DFT results

Calculations on HCO adsorbed on Mo(110) precovered with 1.8 CH2CHCHCH2 per nm² (1.12 nm² cell) with rev-vdW-DF2 (remark: the layer has a lower arrangement that the search missed) yield an adsorbate net charge from Bader charge analysis of -1.23 e, a work function change upon adsorption, ΔΦ of -0.05 eV and an ω_max of the adsorbate (harmonic) of 2928 cm-1.
Calculations on NF3 on a suspended single layer of WSe2 (coverage 0.66 per nm², intact) with r2SCAN+rVV10 yield a Q_Bader(adsorbate), net of -0.02 e and a VL shift upon adsorption of 0.04 eV.
With rev-vdW-DF2, we obtain for BH3 coadsorbed with acac on Ir(211) (acac preadsorbed at 1.6 nm⁻²) (1.82 nm² cell, acac: acetylacetonate) (remark: a bond is so stretched that an adsorbate may be little more than its pieces; an adsorbed state may be short-lived; the layer has a lower arrangement that the search missed; the search may have missed a lower arrangement of the layer) an adsorbate net charge from Bader charge analysis of -0.09 e, a work function change upon adsorption, ΔΦ of 0.03 eV and an ω_max of the adsorbate (harmonic) of 2413 cm-1.
Calculations on CH2C(C)CH on the θ-CuAl2(101) surface terminated by Al and Cu with rev-vdW-DF2 yield an adsorbate net charge from Bader charge analysis of -3.15 e, a ΔWF on adsorption, 1.41 nm² per adsorbate of -0.18 eV and an ω_max of the adsorbate (harmonic) of 3059 cm-1.
With rev-vdW-DF2, we obtain for Ni(CO)4 on Al/Ni-terminated NiAl(110) with 2.1 preadsorbed CH3CH(CH2)CH3 per nm² (0.94 nm² cell) (remark: an adsorbed state may be short-lived) an adsorbate net charge from Bader charge analysis of -0.98 e, a work function change upon adsorption, ΔΦ of 0.10 eV and an ω_max of the adsorbate (harmonic) of 2023 cm-1.
Calculations on Ti(CH3)Cp2 adsorbed on Si/Ti-terminated C54-TiSi2(131) (axes a < b < c) with rev-vdW-DF2 (remark: an adsorbate's ring lies on the surface, and has nearly left its metal) yield an adsorbate net charge from Bader charge analysis of -0.18 e, a ΔWF on adsorption, 1.84 nm² per adsorbate of -0.53 eV and an ω_max of the adsorbate (harmonic) of 3154 cm-1.
With rev-vdW-DF2, we obtain for CH3 on Ru(0001) with 2.0 preadsorbed CH2CHCHCH2 per nm² (1.02 nm² cell) an adsorbate net charge from Bader charge analysis of -0.33 e, a work function change upon adsorption, ΔΦ of -0.13 eV and an ω_max of the adsorbate (harmonic) of 2776 cm-1.
With rev-vdW-DF2, we obtain for Cu(cyclo[CH2CH2CHCHCH2CHCHCH]) adsorbed on Al/Cu-terminated η2-CuAl(001) (axes b < c < a) an adsorbate net charge from Bader charge analysis of -0.94 e, a ΔWF on adsorption, 1.23 nm² per adsorbate of -0.47 eV and an ω_max of the adsorbate (harmonic) of 3046 cm-1.